DFT results

When one impact of a neutral 25 eV Cl atom on pristine tungsten (110) surface (at normal incidence, aiming point 0.1 Å from the highest W atom, line of incidence 0.10 Å from surface W and 1.48 Å from W at a depth of 2.1 Å, substrate at 0 K, when the force on the projectile peaks) is calculated with r2SCAN+rVV10 on r2SCAN geometries (remark: not checked against measurements; one trajectory, not a mean), the potential energy relative to the slab at rest and the projectile at infinity is 21.39 eV.

When one impact of a neutral 25 eV H atom on (2×1)-reconstructed silicon (100) surface with one bromine atom bonded to each dimer atom (incident along the normal, on a line that passes 0.93 Å from Br 2.1 Å above the top and 0.70 Å from Si at the top, slab at 0 K, at the moment of the greatest force on the projectile) is calculated with r2SCAN+rVV10 on r2SCAN geometries (remark: not checked against measurements; one trajectory, not a mean), the potential energy relative to the slab at rest and the projectile at infinity is 4.34 eV.